Ru on Hf's site in monoclinic HfO2 (space group P21/c) (net spin 1 μB at charge -3 and 0 μB at charge -4, in a metastable form at charge -3) was studied in DFT-r2SCAN (remark: one charge is never the lowest (negative U); such values missed their lab check), where its lattice relaxation energy in charge state -3, starting from the relaxed structure of charge state -4 equals 1.54 eV and its lattice relaxation energy in charge state -4, starting from the relaxed structure of charge state -3 equals 1.59 eV. A S-for-Si substitution in 4H-silicon carbide (space group #186) (k configuration on the Si sublattice, M(q = +1) = 1 μ_B, M(q = 0) = 0 μ_B) was studied in DD-r²SCAN (remark: the same atoms are lower as another defect; such values missed their lab check), where its lattice relaxation energy in charge state +1, starting from the relaxed structure of charge state 0 equals 0.45 eV, its mean number of phonons emitted (Huang–Rhys factor) on relaxing in charge state +1 from the charge 0 geometry equals 6.8, its effective phonon energy at charge +1, +1/0 configuration coordinate equals 60 meV, its lattice relaxation energy in charge state 0, starting from the relaxed structure of charge state +1 equals 0.43 eV, its mean number of phonons emitted (Huang–Rhys factor) on relaxing in charge state 0 from the charge +1 geometry equals 6.4 and its effective phonon energy at charge 0, +1/0 configuration coordinate equals 61 meV. Within DFT-r2SCAN, a missing N atom in β-silicon nitride (space group #176) (3-coordinate N site, mean N–Si bond length 1.74 Å, spin-only moments 1 μB (charge 0) and 0 μB (charge -1), charge 0 in a higher-lying local minimum) (remark: such values missed their lab check) is found to have a lattice relaxation energy in charge state 0, starting from the relaxed structure of charge state -1 of 0.97 eV, a mean number of phonons emitted (Huang–Rhys factor) on relaxing in charge state 0 from the charge -1 geometry of 18, an effective phonon energy at charge 0, 0/-1 configuration coordinate of 47 meV, a lattice relaxation energy in charge state -1, starting from the relaxed structure of charge state 0 of 1.01 eV, a mean number of phonons emitted (Huang–Rhys factor) on relaxing in charge state -1 from the charge 0 geometry of 17 and an effective phonon energy at charge -1, 0/-1 configuration coordinate of 53 meV. A Ge-vacancy complex in diamond cubic silicon (space group #227) (overall spin moment 1 μB when the defect charge is -1, 0 μB when it is -2, metastable arrangement when it is -1) was studied in DFT-r2SCAN (remark: one charge would lose its carrier to a band; such values missed their lab check), where its lattice relaxation energy in charge state -1, starting from the relaxed structure of charge state -2 equals 0.19 eV and its lattice relaxation energy in charge state -2, starting from the relaxed structure of charge state -1 equals 0.28 eV. A missing O atom paired with a P-for-Si substitution in alpha-quartz silicon dioxide (space group #154) (overall spin moment 0 μB when the defect charge is +3, 1 μB when it is +2, metastable arrangement when it is +2) was studied in DFT-HSE06 (remark: it has rearranged away from the named sites; the pair isn't bound at some charges; an unsure charge correction; such values missed their lab check), where its lattice relaxation energy in charge state +3, starting from the relaxed structure of charge state +2 equals 2.03 eV, its mean number of phonons emitted (Huang–Rhys factor) on relaxing in charge state +3 from the charge +2 geometry equals 51, its effective phonon energy at charge +3, +3/+2 configuration coordinate equals 35 meV, its lattice relaxation energy in charge state +2, starting from the relaxed structure of charge state +3 equals 2.38 eV, its mean number of phonons emitted (Huang–Rhys factor) on relaxing in charge state +2 from the charge +3 geometry equals 47 and its effective phonon energy at charge +2, +3/+2 configuration coordinate equals 46 meV.